formula  space group  case  experiment  theory  remark  result
Pr2MoB2O9  P-1, no. 2  -  -  hybrid DFT (HSE06)  4f levels left out  calculated smallest direct band-gap energy E_g,dir 5.03 eV
V2O5  P4/n, no. 85  -  V2O5 (Pmmn): bulk modulus = 50 GPa  DFT (r2SCAN)  -  B_0 31 GPa
CaIn2O4  Fd-3m, no. 227  gap: HSE06, wavelength: 589, thickness: 500  -  r2SCAN with independent particles and HSE06's gap, at 589 nm  -  refractive index at 589 nm (for photon energies below the direct gap) 1.92; birefringence Δn at 589 nm for a photon energy below the direct gap 0.000
Ga(SeO4)F  C2/c  -  -  QSGW  -  smallest direct gap from quasiparticle self-consistent GW 8.04 eV
CuBe2CoO4  P-3m1  temperature: 300  -  r2SCAN+U  -  c-axis lattice thermal conductivity at room temperature from the Boltzmann transport equation with r2SCAN+U 63.99 W/mK
orthorhombic SiS2  -  (1 1 0)-oriented surface  -  r2SCAN+rVV10  -  ionization energy 6.47 eV
CsNdW2O8  C2/c, no. 15  -  -  DFT (r2SCAN)  -  largest principal value of the r2SCAN BTE lattice thermal conductivity tensor at room temperature 3.38 W/mK
ScZr7Ru  R3, no. 146  (3-1-21)-oriented surface  -  DFT (r2SCAN)  -  surface energy 1.77 J m-2